| formula | space group | case | method | work function [eV] |
|---|---|---|---|---|
| TaIr2Ga | I4/mmm | (100) surface, 6.0 Å film | HSE06 | 4.86 |
| Zr2Ta3Ge4 (100) surface | P2_1/c | 13.0 Å film | PBEsol | 4.60 |